Calculated properties

We ran DFT-r2SCAN on ordered Bi$_{2}$AsSe$_{1.5}$S$_{0.5}$ (Cm, No. 8) and found that its hole mass (harmonic mean over directions) is 0.296 m_e, its highest zone-centre vibration of the computed cell is 282.3 cm⁻¹ and its energy of mixing from Bi2AsS2 and Bi2AsSe2 in the C2/m structure is 0.667 meV/atom.
We ran DFT-r2SCAN on Ag2In2TeSe3 (C2) and found that its hole mass (harmonic mean over directions) is 0.157 m_e, its highest zone-centre vibration of the computed cell is 202.7 cm⁻¹ and its energy of mixing from AgInTe2 and AgInSe2 in the I-42d structure is 6.780 meV/atom.
We ran DFT-PBEsol on Bi$_{2}$Ca$_{3}$Ba$_{2}$O$_{2}$ (P-4m2, No. 115) and found that its hole mass (harmonic mean over directions) is 0.191 m_e and its highest zone-centre vibration of the computed cell is 420.2 cm⁻¹.
We ran MS-B86bl on Zr$_{2}$PbBaO$_{6}$ (Imm2, No. 44) and found that its hole mass (harmonic mean over directions) is 1.283 m_e.
We ran DFT-PBEsol on PtK$_{2}$Te$_{2}$ (Cmc2$_{1}$, No. 36) (remark: doubtful) and found that its hole mass (harmonic mean over directions) is 1.600 m_e.
We ran r²SCAN+rVV10 on ordered MgS$_{0.2}$Te$_{0.8}$ (I-4, No. 82) and found that its hole mass (harmonic mean over directions) is 0.632 m_e.
We ran DFT-PBEsol on CaAgCsH$_{4}$ (I4mm, No. 107) and found that its hole mass (harmonic mean over directions) is 0.750 m_e.
When CdAlPSe (R3m) is calculated with TPSS, the hole mass (harmonic mean over directions) is 0.320 m_e.
We ran DFT-r2SCAN on HgCd$_{6}$S$_{6}$Se (R3m, No. 160) and found that its hole mass (harmonic mean over directions) is 0.347 m_e.
We ran DFT-PBEsol on ZnLi2SiS4 (Pmn21) (remark: doubtful) and found that its hole mass (harmonic mean over directions) is 1.280 m_e.
We ran r²SCAN+D3(BJ) on B4PAsSb2 (I-42m) and found that its hole mass (harmonic mean over directions) is 0.223 m_e.
We ran DFT-PBEsol on LuMoN3 (Ama2) and found that its hole mass (harmonic mean over directions) is 0.776 m_e, its shear modulus (Hill average) is 65.22 GPa, its Young's modulus (Hill average) is 169.3 GPa, its Poisson's ratio (Hill average) is 0.298 and its longitudinal speed of sound in a polycrystal is 5.481 km/s.
When CsKS (F-43m) is calculated with TASK (remark: doubtful), the hole mass (harmonic mean over directions) is 2.967 m_e.
When ScInN2 (C2/m) is calculated with DFT-r2SCAN (remark: doubtful), the hole mass (harmonic mean over directions) is 0.610 m_e.
When AgKBr$_{2}$ (P4/nmm, No. 129) is calculated with DFT-r2SCAN (remark: doubtful), the hole mass (harmonic mean over directions) is 1.061 m_e.
We ran WC on Sr2ZrPbO6 (R3) (remark: doubtful) and found that its hole mass (harmonic mean over directions) is 1.837 m_e.
We ran DFT-PBEsol on InAg$_{2}$BSe$_{4}$ (I-4, No. 82) and found that its hole mass (harmonic mean over directions) is 0.611 m_e, its shear modulus (Hill average) is 16.09 GPa, its Young's modulus (Hill average) is 44.63 GPa, its elastic constant C11 is 85.13 GPa and its elastic constant C12 is 57.21 GPa.
When PbLaSbO$_{6}$ (P312, No. 149) is calculated with BLYP (remark: doubtful), the hole mass (harmonic mean over directions) is 3.411 m_e.
We ran DFT (LDA) on Au3NbSe4 (P-43m) and found that its hole mass (harmonic mean over directions) is 0.443 m_e.
When MgSr$_{5}$Se$_{6}$ (C2/m, No. 12) is calculated with MVS, the hole mass (harmonic mean over directions) is 0.495 m_e.
When GaSbTeO$_{6}$ (P312, No. 149) is calculated with DFT-PBEsol, the hole mass (harmonic mean over directions) is 0.703 m_e, the shear modulus (Hill average) is 25.02 GPa, the Young's modulus (Hill average) is 65.63 GPa, the elastic constant C11 is 187.7 GPa, the elastic constant C12 is 100.7 GPa and the elastic constant C13 is 26.95 GPa.
We ran DFT-PBEsol on BeAg2SnS4 (I-4) and found that its hole mass (harmonic mean over directions) is 0.466 m_e, its shear modulus (Hill average) is 21.53 GPa, its Young's modulus (Hill average) is 58.64 GPa, its elastic constant C11 is 92.48 GPa and its elastic constant C12 is 63.75 GPa.
When ordered InP$_{0.8}$Sb$_{0.2}$ (I-4, No. 82) is calculated with DFT-PBEsol, the hole mass (harmonic mean over directions) is 0.073 m_e, the shear modulus (Hill average) is 29.42 GPa, the Young's modulus (Hill average) is 76.01 GPa, the elastic constant C11 is 93.50 GPa and the elastic constant C12 is 40.63 GPa.
When Mg$_{3}$Pb$_{4}$Se$_{2}$Te$_{5}$ (R3m, No. 160) is calculated with DFT-PBEsol, the hole mass (harmonic mean over directions) is 0.846 m_e.